{"formula": "gas-phase reaction Sn(NEt2)2 → SnH(NEt2) + EtN=CHMe", "xc": "transition-state theory on r²SCAN-D4//PBE0-D3(BJ)", "remark": "not checked against measurements", "log10 of the high-pressure-limit rate constant in s⁻¹ at 200 °C": 1.0, "log10 of the high-pressure-limit rate constant in s⁻¹ at 300 °C": 3.2, "log10 of the high-pressure-limit rate constant in s⁻¹ at 400 °C": 4.7}
{"formula": "gas-phase reaction PH2(tBu) → PH3 + Me2C=CH2", "xc": "transition-state theory on PBE0-D3(BJ)", "remark": "not checked against measurements", "log10 of the high-pressure-limit rate constant in s⁻¹ at 200 °C": -15.2, "log10 of the high-pressure-limit rate constant in s⁻¹ at 300 °C": -10.1, "log10 of the high-pressure-limit rate constant in s⁻¹ at 400 °C": -6.5}
{"formula": "gas-phase reaction Ta(NEtMe)5 → Ta(NHMe)(NEtMe)4 + C2H4", "xc": "transition-state theory on ωB97M-V//PBE0-D3(BJ)", "remark": "not checked against measurements", "log10 of the high-pressure-limit rate constant in s⁻¹ at 200 °C": -16.6, "log10 of the high-pressure-limit rate constant in s⁻¹ at 300 °C": -11.4, "log10 of the high-pressure-limit rate constant in s⁻¹ at 400 °C": -7.7}
{"formula": "the gas-phase reaction TeH(iBu) → Te + isobutane", "xc": "transition-state theory on r²SCAN-D4//PBE0-D3(BJ)", "remark": "not checked against measurements; the products need a change of spin", "log10 of the high-pressure-limit rate constant in s⁻¹ at 200 °C": -4.0, "log10 of the high-pressure-limit rate constant in s⁻¹ at 300 °C": -1.0, "log10 of the high-pressure-limit rate constant in s⁻¹ at 400 °C": 1.1}
{"formula": "gas-phase reaction AlH2(SMe) → AlH + MeSH", "xc": "transition-state theory on PBE0-D3(BJ)", "remark": "not checked against measurements", "log10 of the high-pressure-limit rate constant in s⁻¹ at 200 °C": -14.1, "log10 of the high-pressure-limit rate constant in s⁻¹ at 300 °C": -9.2, "log10 of the high-pressure-limit rate constant in s⁻¹ at 400 °C": -5.8}
{"formula": "gas-phase reaction Mo(NEtMe)6 → Mo(NHMe)(NEtMe)5 + C2H4", "xc": "transition-state theory on r²SCAN-D4//PBE0-D3(BJ)", "remark": "not checked against measurements; the program warned about an electronic state", "log10 of the high-pressure-limit rate constant in s⁻¹ at 200 °C": -13.6, "log10 of the high-pressure-limit rate constant in s⁻¹ at 300 °C": -8.8, "log10 of the high-pressure-limit rate constant in s⁻¹ at 400 °C": -5.4}
{"formula": "gas-phase reaction SnMe3(iBu) → SnHMe3 + Me2C=CH2", "xc": "transition-state theory on ωB97M(2)//PBE0-D3(BJ)", "remark": "not checked against measurements", "log10 of the high-pressure-limit rate constant in s⁻¹ at 200 °C": -20.6, "log10 of the high-pressure-limit rate constant in s⁻¹ at 300 °C": -14.7, "log10 of the high-pressure-limit rate constant in s⁻¹ at 400 °C": -10.5}
{"formula": "gas-phase reaction Ba(OiPr)2 → Ba(OH)(OiPr) + propene", "xc": "transition-state theory on CCSD(T)//PBE0-D3(BJ)", "remark": "not checked against measurements", "log10 of the high-pressure-limit rate constant in s⁻¹ at 200 °C": -14.9, "log10 of the high-pressure-limit rate constant in s⁻¹ at 300 °C": -9.9, "log10 of the high-pressure-limit rate constant in s⁻¹ at 400 °C": -6.4}